monoclinic LuBrI2 (P2_1/m), -1.5% equibiaxial strain in (010) / rVV10 (remark: without LO-TO splitting) / highest zone-center phonon frequency: 156 cm-1
cubic ReO3 (Pm-3m) / PET-OMAD-S (machine-learned potential) (remark: without LO-TO splitting) / highest zone-center phonon frequency: 710 cm-1
vacancy-ordered double perovskite cesium hafnium bromide, fixed Cs2HfCl6 cell / hybrid DFT (HSE06) (remark: without LO-TO splitting) / highest zone-center phonon frequency: 208 cm-1
NiAs-type SnIr / PET-OMat-S (machine-learned potential) (remark: without LO-TO splitting) / highest zone-center phonon frequency: 169 cm-1